ordered Sc2Si1.5Ge0.5O7 in #166 was studied in OFR2 (remark: doubtful: it includes the strain energy of another functional's geometry), where its energy of mixing from Sc2Si2O7 and Sc2Ge2O7 in the Fd-3m structure equals 1.824 meV/atom.